First-principles data

At the HSE06 hybrid DFT level, MgCuAs (space group I-4c2) shows a theoretical smallest direct gap of 0.77 eV. According to r2SCAN+rVV10, silver mercury oxide (Ag2HgO2) (space group #12) has a theoretical smallest direct gap of 0.66 eV. According to HSE06 hybrid DFT, thallium aluminum selenide (TlAlSe2) (space group #140) has a theoretical smallest direct gap of 1.02 eV and a theoretical band-gap energy (incl. SOC) of 0.79 eV. At the HSE06 hybrid DFT level, holmium iridium oxide (HoIr3O6) (space group #12) (remark: 4f levels left out) shows a theoretical smallest direct gap of 3.59 eV.